{"formula": "the reaction HCOOH* → HCO* + OH* on Ru(0001) precovered with 1.3 (EtCp) per nm²", "case": "1.59 nm² cell", "xc": "harmonic transition-state theory on r²SCAN+rVV10//rev-vdW-DF2", "remark": "the same calculation in rev-vdW-DF2 missed its lab check on clean surfaces' barriers", "log10 k_fwd (s⁻¹) at 200 °C": 10.8, "log10 k_fwd (s⁻¹) at 300 °C": 11.0, "log10 k_fwd (s⁻¹) at 400 °C": 11.2}
{"formula": "the reaction Mo((CH3)3CN)2Cl2* + Zn(C2H5)* → Mo((CH3)3CN)2Cl* + Zn(C2H5)Cl* on Mo(110)", "xc": "harmonic transition-state theory on optB88-vdW//rev-vdW-DF2", "remark": "the same calculation in rev-vdW-DF2 missed its lab check on barriers; the barrier may be far too high, as the path may not begin at the reactant's lowest pose; only an estimate, as no saddle converged; a reactant or product has no intact minimum", "log10 of the forward reaction rate per site in s⁻¹ at unit coverages and 200 °C": 3.6, "log10 of the forward reaction rate per site in s⁻¹ at unit coverages and 300 °C": 5.0, "log10 of the forward reaction rate per site in s⁻¹ at unit coverages and 400 °C": 6.0}